Computed values

At the DFT (PBEsol) level, MnFe₃Ni₁₂ (space group P4/mmm, #123) shows a formation energy of -0.09 eV per atom.

According to DFT (PBEsol), LuInGa₂O₆ (space group R3, #146) has a formation energy of -2.31 eV per atom.